Calculated properties

compound  space group  theory  result
AuSbTe  C2/c  r2SCAN  energy above competing phases -42 meV/atom
Ta2H7SiAs3O18  P1  r2SCAN  energy above competing phases 29 meV/atom
LiCaFeAs2  Cmc2_1  r2SCAN  energy above competing phases 29 meV/atom
NaInGeTe4  I-4  r2SCAN+rVV10  energy above competing phases 32 meV/atom
alpha-GaGeTe  -  r2SCAN+rVV10  energy above competing phases -1 meV/atom
LiLuPd2  P4/mmm  r2SCAN  energy above competing phases 10 meV/atom; states at Fermi level 0.23 per eV per atom
CsRuPt3P2  P4/nmm  r2SCAN  energy above competing phases 47 meV/atom; states at Fermi level 0.33 per eV per atom
Hg4TaCl6  C2/m  r2SCAN+rVV10  energy above competing phases 6 meV/atom; states at Fermi level 0.12 per eV per atom
Mg2Pd4SnSi  R-3m  r2SCAN  energy above competing phases 46 meV/atom; states at Fermi level 0.36 per eV per atom
GdCo2B6  Immm  r2SCAN  energy above competing phases 43 meV/atom; states at Fermi level 0.28 per eV per atom
YP12I3  P-1  r2SCAN+rVV10  energy above competing phases 25 meV/atom
Sr7Tl6Br2  I4/mmm  r2SCAN+rVV10  energy above competing phases 39 meV/atom